First-principles data

With LC-ωPBE, we obtain for a neutral O vacancy (1-fold site) in FeSO4 (Pnma) (48-atom cell) a calculated largest gap near E$_F$ of 9.665 eV, a calculated occupied-unoccupied gap of 9.665 eV, a total spin moment m$_s$ of the cell of 32 μB and a highest spin magnetic moment among all atomic sites of 3.567 μB.
With r²SCAN, we obtain for a neutral Cs-site vacancy (VCs) in Br$_2$Cl$_4$Cs$_2$Te (I4/mmm) (simulation box of 36 atoms) (remark: doubtful: the moment doesn't fit the electron count, so bands are partly filled on this k-mesh) a calculated largest gap near E$_F$ of 2.456 eV and a calculated occupied-unoccupied gap of 0.000 eV.